r²SCAN predicts that orthorhombic NaHfZr$_2$N$_4$ (#65) has an elastic shear modulus of 160 GPa and an elastic modulus of 384 GPa.